DFT results

r²SCAN gives the Ge 3d XPS peak of rhombohedral Ca2Pd3Ge [R-3m] (reference: germanium, in space group 227) an E_B referred to the Fermi level of 28.96 eV, a chemical shift of the core level of -0.40 eV, an initial-state shift of -0.09 eV and a relaxation contribution to the binding energy shift of -0.31 eV.
r2SCAN+rVV10 gives trigonal MgSb4Te7 [P-3m1] (remark: without LO-TO splitting) a maximum zone-center phonon frequency (no LO-TO splitting) of 227 1/cm.
r2SCAN and HSE06 predicts that monoclinic Cs3PuO4(OH)2·3H2O [C2/c] has a high-frequency dielectric constant ε_∞ of 2.65, an ionic dielectric constant of 4.52, a RI of 1.63, a Δn of 0.077, a reflectivity below the band gap of 0.057 and an electronic polarizability of 24.4 Å³ per formula unit.
r2SCAN+U and HSE06 gives rhombohedral NiIn2SnO6 [R3] a static dielectric constant of 11.